Within r2SCAN+rVV10, RaP3 (space group C2/m) is found to have an effective mass of holes in the b direction of 0.76 m_e, a m_h* (13° from c) of 1.0 m_e and a hole eff. mass (13° from bc-plane normal) of 3.1 m_e.